{"compound": "an O vacancy with added 2 F near the interface of amorphous Al2O3 on amorphous InGaZnO4", "system": "2.5 Å into the amorphous InGaZnO4 from interface 2", "method": "HISS", "remark": "one site in one model; a nearby site is lower; a lower state of another sort isn't counted; a lower structure may be missing; not checked against measurements", "binding energy against dissociation into 2 free F atoms (positive = bound), at EF = EV of amorphous InGaZnO4 [eV]": 3.29, "E_bind(2 F) referenced to free atoms, positive for binding, at EF = midgap of a-InGaZnO4 [eV]": 6.84}
{"compound": "near-interfacial V_O defect containing 2 added F atoms, a-SiO2 on a-InGaZnO4", "system": "6.4 Å into the amorphous InGaZnO4 from interface 1", "method": "r²SCAN", "remark": "one site in one model; a nearby site is lower; a lower state of another sort isn't counted; a lower structure may be missing; not checked against measurements", "binding energy against dissociation into 2 free F atoms (positive = bound), at EF = EV of amorphous InGaZnO4 [eV]": 6.48, "E_bind(2 F) referenced to free atoms, positive for binding, at EF = midgap of a-InGaZnO4 [eV]": 7.99, "Eb relative to 2 free F atoms (positive if bound), EF at the CBM of a-InGaZnO4 [eV]": 9.50}